First-principles data

According to r2SCAN, a neutral He interstitial in VAl2Cl8 (space group C2/c) (44-atom cell) has a net spin magnetic moment per cell of 12 Bohr magnetons and a maximum local spin moment of 2.604 Bohr magnetons.
According to optB86b-vdW, aluminum-site silver (Ag(Al)) (site 4 of 4) in kyanite (Al2O5Si) (1 out of 8) (remark: doubtful: the moment doesn't fit the electron count, so bands are partly filled on this k-mesh) has a net spin magnetic moment per cell of 1.5 Bohr magnetons and a maximum local spin moment of 0.596 Bohr magnetons.
According to r2SCAN+rVV10, strontium-site potassium (K(Sr)) in MnO6Sr2Zr (space group Fm-3m, No. 225) (1 out of 8) (remark: not the ground state; doubtful: the moment doesn't fit the electron count, so bands are partly filled on this k-mesh) has a net spin magnetic moment per cell of 12.58 Bohr magnetons and a maximum local spin moment of 2.547 Bohr magnetons.
At the r2SCAN+D4 level, oxygen-site hydrogen (H(O)) (site 3 of 3) in MgO4Se (space group Pnma, No. 62) (1 out of 32) shows a net spin magnetic moment per cell of 1 Bohr magnetons and a maximum local spin moment of 0.330 Bohr magnetons.
At the PBEsol level, indium-site nickel (Ni(In)) (site 1 of 2) in c-In2O3 (1 out of 16) shows a net spin magnetic moment per cell of 0.926 Bohr magnetons and a maximum local spin moment of 0.702 Bohr magnetons.
At the r2SCAN level, calcium-site copper (Cu(Ca)) in cubic CaF2 (1 out of 16) shows a net spin magnetic moment per cell of 1 Bohr magnetons and a maximum local spin moment of 0.784 Bohr magnetons.
At the PBEsol level, W substituting for Ag in AgAlS2 (space group P3m1) (1 in 9) (remark: doubtful: the moment doesn't fit the electron count, so bands are partly filled on this k-mesh) shows a net spin magnetic moment per cell of 2.482 Bohr magnetons and a maximum local spin moment of 1.099 Bohr magnetons.
According to optB86b-vdW+U, Mo substituting for Ca in Ca2SnO4 (space group Pbam) (1 in 8) (remark: doubtful: the moment doesn't fit the electron count, so bands are partly filled on this k-mesh) has a net spin magnetic moment per cell of 2.94 Bohr magnetons and a maximum local spin moment of 2.681 Bohr magnetons.
At the r2SCAN+D3(BJ) level, Se substituting for Sc in wolframite-type ScTaO4 (space group P2/c) (1 in 4) shows a net spin magnetic moment per cell of 1 Bohr magnetons.
According to BEEF-vdW, a neutral cadmium-site vacancy (V(Cd)) (site 3 of 3) in Cd3S2Te2Zn (space group P3m1, No. 156) (cell size N_atoms = 32) (remark: doubtful) has a net spin magnetic moment per cell of 0.213 Bohr magnetons and a maximum local spin moment of 0.040 Bohr magnetons.
At the r2SCAN level, a neutral aluminum-site vacancy (V(Al)) (site 5 of 5) in Al5As2In2P5 (space group R3m, No. 160) (cell size N_atoms = 42) (remark: doubtful: the moment doesn't fit the electron count, so bands are partly filled on this k-mesh) shows a net spin magnetic moment per cell of 2.749 Bohr magnetons and a maximum local spin moment of 0.295 Bohr magnetons.
According to r2SCAN+D3(BJ), ruthenium-site calcium (Ca(Ru)) in C54 Al2Ru (1 out of 8) (remark: doubtful) has a net spin magnetic moment per cell of 0.222 Bohr magnetons and a maximum local spin moment of 0.026 Bohr magnetons.